PBE+U run on Ni1 O16 P4 V3 (space group Pm) finished: lattice parameter along the a axis = 4.881 Å, unit-cell parameter b = 5.840 Å, lattice parameter c = 9.980 Å, conventional unit cell angle β = 90.50 deg
PET-OMat-S (machine-learned potential) run on Fe1 Nb1 Zn2 (space group P4/mmm) (remark: without LO-TO splitting) finished: maximum zone-center phonon frequency (no LO-TO splitting) = 244 1/cm
GW (G0W0 from PBE) run on Ge1 O4 Si1 (space group Cmmm), +0.5% uniaxial strain along [100] finished: theoretical direct gap E_g,dir = 5.017 eV
GFN1-xTB (tight binding) run on Al3 In1 P4 (space group P3m1) finished: V/N = 22.7 Å^3/atom
PET-OMAD-S (machine-learned potential) run on C6 Nb1 Ta5 (space group P3̄m1) finished: min. optical phonon freq. at Γ (imag. as negative) = 68.60 1/cm
PET-OMat-S+D3(BJ) (machine-learned potential) run on In1 Sb1 Se1 Te2 (space group R3m) finished: elastic tensor component C44 = 8.50 GPa
PBEsol run on Se1 Sr1 (space group Fm3̄m), on the lattice of SrTe finished: VRH Poisson's ratio = 0.127, longitudinal wave speed c_L in a polycrystal = 3.275 km/s, polycrystalline transverse sound velocity = 2.141 km/s, Θ_D (elastic) = 211.2 K
PET-MAD-S 1.6+D3(BJ) (machine-learned potential) run on Mg1 Pb1 Se2 (space group P3m1), on the lattice of PbCdSe2 finished: min. optical phonon freq. at Γ (imag. as negative) = 15.08 1/cm
WC run on Al2 Ga1 In1 O6 (space group R3), -1.2% biaxial strain in the (0001) plane finished: hole effective mass m_h* harmonically averaged over directions = 1.732 mₑ
PBE run on Al2 As3 Ga1 (space group P3m1), -2.4% biaxial strain in the (0001) plane finished: theoretical band gap = 1.11 eV
LDA run on TaWCN (space group Pmn21) finished: V/N = 10.3 Å^3/atom
PBE+D3(BJ) run on Hf1 Se4 Zr1 (space group C2/m), +1% biaxial strain in the (100) plane finished: V/N = 24.7 Å^3/atom